Simulation summary

an O vacancy near the interface of orthorhombic Hf0.5Zr0.5O2(100) on amorphous SiO2, 5.0 Å into the amorphous SiO2 from interface 1, total charge 0, reaction: Si-Si + a free H atom → Si• + H-Si, or a bridge of H / r²SCAN (remark: one path at one site in one model; may include a change elsewhere in the stack; the start is hardly a minimum; only H's modes are counted; not checked against measurements) / zero-point correction to the forward barrier (with hydrogen): -0.001 eV / zero-point correction to the forward barrier (with deuterium): -0.001 eV / zero-point correction to the reverse barrier (with hydrogen): -0.210 eV / zero-point correction to the reverse barrier (with deuterium): -0.148 eV / zero-point correction to the reaction energy (with hydrogen): 0.209 eV / zero-point correction to the reaction energy (with deuterium): 0.148 eV
regular Si-O bond near the interface of SiO2 on the polar faces of GaN, 1.3 Å into the amorphous SiO2 from interface 1, the Ga face, (0001), of GaN against SiO2, total charge 0, reaction: Si-O + H2O → Si-OH + H-O / r²SCAN (remark: one path at one site in one model; an end point may not be fully relaxed; more than one step, with one saddle converged; the products have a lower arrangement; only H's modes are counted, with one too many at the saddle; not checked against measurements) / zero-point correction to the forward barrier (with hydrogen): 0.009 eV / zero-point correction to the forward barrier (with deuterium): 0.006 eV / zero-point correction to the reverse barrier (with hydrogen): 0.032 eV / zero-point correction to the reverse barrier (with deuterium): 0.023 eV / zero-point correction to the reaction energy (with hydrogen): -0.023 eV / zero-point correction to the reaction energy (with deuterium): -0.017 eV
regular O atom near the a-Al2O3/a-InGaZnO4 interface, 0.6 Å into the amorphous Al2O3 from interface 1, total charge +1, reaction: O-H → H on another O, sought towards the channel's middle / r²SCAN (remark: one path at one site in one model; only H's modes are counted; not checked against measurements) / zero-point correction to the forward barrier (with hydrogen): -0.147 eV / zero-point correction to the forward barrier (with deuterium): -0.104 eV / zero-point correction to the reverse barrier (with hydrogen): -0.136 eV / zero-point correction to the reverse barrier (with deuterium): -0.096 eV / zero-point correction to the reaction energy (with hydrogen): -0.012 eV / zero-point correction to the reaction energy (with deuterium): -0.008 eV
Ge3≡Ge• dangling bond near the Al2O3/Ge(001) interface, 0.6 Å into the Ge from interface 2, the lower (001) face of Ge against Al2O3, total charge +1, reaction: Ge-H + H on an anion → bare Ge + H2 / r²SCAN (remark: one path at one site in one model; a doubtful saddle; no saddle lies above both ends; the reactants have a lower arrangement; a lower spin state wasn't relaxed; only H's modes are counted; not checked against measurements) / zero-point correction to the forward barrier (with hydrogen): -0.128 eV / zero-point correction to the forward barrier (with deuterium): -0.090 eV / zero-point correction to the reverse barrier (with hydrogen): 0.000 eV / zero-point correction to the reverse barrier (with deuterium): 0.000 eV / zero-point correction to the reaction energy (with hydrogen): -0.128 eV / zero-point correction to the reaction energy (with deuterium): -0.090 eV
an N dangling bond (backed by two Si) near the interface of Si3N4 on Si(001), 4.1 Å into the amorphous Si3N4 from interface 2, total charge +1, reaction: N-H + H on an anion → bare N + H2 / r²SCAN (remark: one path at one site in one model; more than one step, with one saddle converged; the reactants have a lower arrangement; only H's modes are counted; not checked against measurements) / zero-point correction to the forward barrier (with hydrogen): -0.250 eV / zero-point correction to the forward barrier (with deuterium): -0.177 eV / zero-point correction to the reverse barrier (with hydrogen): -0.060 eV / zero-point correction to the reverse barrier (with deuterium): -0.042 eV / zero-point correction to the reaction energy (with hydrogen): -0.190 eV / zero-point correction to the reaction energy (with deuterium): -0.135 eV
interfacial Si dangling bond (O₂Si back-bonds) at the Si(001)/SiO2 interface, structural model 2, 0.9 Å into the amorphous SiO2 from interface 1, total charge 0, reaction: Si-H → H in one of that atom's back bonds / r²SCAN (remark: one path at one site in one model; the bonds that change differ from those named; only H's modes are counted; the same calculation in HSE06 missed its lab check) / zero-point correction to the forward barrier (with hydrogen): -0.054 eV / zero-point correction to the forward barrier (with deuterium): -0.038 eV / zero-point correction to the reverse barrier (with hydrogen): -0.022 eV / zero-point correction to the reverse barrier (with deuterium): -0.016 eV / zero-point correction to the reaction energy (with hydrogen): -0.032 eV / zero-point correction to the reaction energy (with deuterium): -0.022 eV
a Si dangling bond (backed by two Si and one O) near the interface of HfO2 on Si(001), 0.4 Å into the Si from interface 1, the upper (001) face of Si against HfO2, total charge 0, reaction: Si• + H2O → Si-OH + H / r²SCAN (remark: one path at one site in one model; the released atom ends up bonded, not free; only H's modes are counted, with one too many at the saddle; not checked against measurements) / zero-point correction to the forward barrier (with hydrogen): -0.131 eV / zero-point correction to the forward barrier (with deuterium): -0.093 eV / zero-point correction to the reverse barrier (with hydrogen): -0.042 eV / zero-point correction to the reverse barrier (with deuterium): -0.030 eV / zero-point correction to the reaction energy (with hydrogen): -0.089 eV / zero-point correction to the reaction energy (with deuterium): -0.063 eV
O-vacancy defect near the interface of an amorphous HfO2 film on amorphous SiO2, 2.7 Å into the amorphous HfO2 from interface 1, total charge +2, reaction: H in the O vacancy + H on a nearby anion → the vacancy + H2 / r²SCAN (remark: one path at one site in one model; only H's modes are counted; not checked against measurements) / zero-point correction to the forward barrier (with hydrogen): -0.142 eV / zero-point correction to the forward barrier (with deuterium): -0.100 eV / zero-point correction to the reverse barrier (with hydrogen): -0.086 eV / zero-point correction to the reverse barrier (with deuterium): -0.061 eV / zero-point correction to the reaction energy (with hydrogen): -0.056 eV / zero-point correction to the reaction energy (with deuterium): -0.039 eV
regular Si-N bond near the interface of Si2N2O on Si(001), 2.2 Å into the amorphous Si2N2O from interface 1, total charge 0, reaction: Si-N + HF → Si-F + H-N / r²SCAN (remark: one path at one site in one model; the bonds that change differ from those named; may include a change elsewhere in the stack; more than one step, with one saddle converged; only H's modes are counted, with one too many at the saddle; not checked against measurements) / zero-point correction to the forward barrier (with hydrogen): -0.004 eV / zero-point correction to the forward barrier (with deuterium): -0.003 eV / zero-point correction to the reverse barrier (with hydrogen): -0.013 eV / zero-point correction to the reverse barrier (with deuterium): -0.009 eV / zero-point correction to the reaction energy (with hydrogen): 0.009 eV / zero-point correction to the reaction energy (with deuterium): 0.006 eV
threefold-coordinated Si with two C and one N neighbours and an unpaired dangling bond, near the nitrided SiO2/4H-SiC(11-20) interface, 0.6 Å into the 4H-SiC from interface 2, total charge +1, reaction: Si-H + H on an anion → bare Si + H2 / r²SCAN (remark: one path at one site in one model; the reactants have a lower arrangement; only H's modes are counted; the same calculation in HSE06 missed its lab check) / zero-point correction to the forward barrier (with hydrogen): -0.165 eV / zero-point correction to the forward barrier (with deuterium): -0.117 eV / zero-point correction to the reverse barrier (with hydrogen): -0.025 eV / zero-point correction to the reverse barrier (with deuterium): -0.018 eV / zero-point correction to the reaction energy (with hydrogen): -0.140 eV / zero-point correction to the reaction energy (with deuterium): -0.099 eV
a regular Al-O bond near the interface of amorphous Al2O3 on amorphous In3GaZn2O8, 0.1 Å into the amorphous In3GaZn2O8 from interface 1, total charge 0, reaction: Al-O + H2 → Al-H + H-O / r²SCAN (remark: one path at one site in one model; only H's modes are counted, with one too many at the saddle; not checked against measurements) / zero-point correction to the forward barrier (with hydrogen): 0.120 eV / zero-point correction to the forward barrier (with deuterium): 0.085 eV / zero-point correction to the reverse barrier (with hydrogen): 0.003 eV / zero-point correction to the reverse barrier (with deuterium): 0.002 eV / zero-point correction to the reaction energy (with hydrogen): 0.116 eV / zero-point correction to the reaction energy (with deuterium): 0.082 eV
O-vacancy defect near the interface of an amorphous HfO2 film on amorphous InGa3Zn2O8, 6.3 Å into the amorphous InGa3Zn2O8 from interface 1, total charge +1, reaction: H in the O vacancy → the vacancy + H on a nearby anion / r²SCAN (remark: one path at one site in one model; the products have a lower arrangement; only H's modes are counted; not checked against measurements) / zero-point correction to the forward barrier (with hydrogen): -0.068 eV / zero-point correction to the forward barrier (with deuterium): -0.048 eV / zero-point correction to the reverse barrier (with hydrogen): -0.186 eV / zero-point correction to the reverse barrier (with deuterium): -0.131 eV / zero-point correction to the reaction energy (with hydrogen): 0.118 eV / zero-point correction to the reaction energy (with deuterium): 0.084 eV